DFT results

Stillinger-Weber (force field) gives ordered Hg0.5Zn0.5Se0.5Te0.5 (R3m, #160) a cell volume per atom of 27.7 Å³ per atom.